DFT results

formula	case	method	remark	reaction Gibbs energy at 25 °C and 1 bar partial pressure of each gas [eV]	reaction Gibbs energy at 400 °C and 1 bar partial pressure of each gas [eV]	reaction Gibbs energy at 900 °C and 1 bar partial pressure of each gas [eV]
amorphous GeSe2	reaction Ge-Se + H2O → Ge-OH + H-Se of one molecule with one Ge-Se bond, at one 2.41 Å bond picked for a low transition state, with the attacked Ge bonded to 4 Se, and the leaving Se to 2 Ge at an angle of 108° to the bond	r²SCAN+rVV10	this method missed its lab check on reaction energies; a learned potential made the glass	0.32	0.90	1.62